Task: estimate the r2SCAN meta-GGA result for ZrPd6Sn in P4/mmm, no. 123.
Answer: ε_1 at 633 nm 6.2 and optical dielectric constant (imaginary part, 633 nm) 30

Task: estimate the r²SCAN+rVV10 result for KCdIrCl6 in P312.
Answer: CBM effective mass 3.90 m_e

Task: estimate the r2SCAN meta-GGA result for AgVOF4 in P21/c, no. 14.
Answer: elastic constant C11 46.7 GPa, elastic constant C12 24.8 GPa, elastic constant C13 15.6 GPa, elastic constant C22 45.8 GPa, elastic constant C23 19.4 GPa and elastic constant C33 43.7 GPa

Q: What does r2SCAN meta-GGA give for ScZr3Ni2 in Pmc21, no. 26?
A: The minimum Zr–Ni interatomic distance is 2.54 Å and the minimum Sc–Ni interatomic distance is 2.70 Å.

Q: What does r2SCAN meta-GGA give for CaAg4Al in Cmmm, no. 65?
A: The elastic constant C11 is 116 GPa, the elastic constant C12 is 50.1 GPa, the elastic constant C13 is 58.1 GPa, the elastic constant C22 is 115 GPa, the elastic constant C23 is 57.6 GPa and the elastic constant C33 is 143 GPa.

Q: What does r²SCAN+rVV10 give for CsTl6Bi2 in P4/mmm, no. 123?
A: The Bi quadrupolar coupling constant C_Q (absolute value) is 433 MHz and the highest ν_NQR(Bi) is 72.2 MHz.

Q: What does r²SCAN+rVV10 give for CsNaTe in P4/nmm, no. 129?
A: The Cs 5p PDOS per atom integrated over occupied states is 6.0, the VBM-referenced center of mass of the occupied Cs 5p partial DOS is -8.48 eV, the Te 5s PDOS per atom integrated over occupied states is 1.8, the VBM-referenced center of mass of the occupied Te 5s partial DOS is -9.19 eV, the Te 5p PDOS per atom integrated over occupied states is 5.3 and the VBM-referenced center of mass of the occupied Te 5p partial DOS is -0.65 eV.

Q: What does r2SCAN meta-GGA give for LaNiAl3 in Pnma, no. 62?
A: The avg. Bader charge (La) is 1.17 e, the avg. Bader charge (Ni) is -3.13 e and the avg. Bader charge (Al) is 0.65 e.